First-principles data

Ni2Si in Fm-3m, (111) surface, 12.1 Å film
functional: vdW-DF3-opt1
density of states within about 0.2 eV of the Fermi level: 0.471 states/eV per atom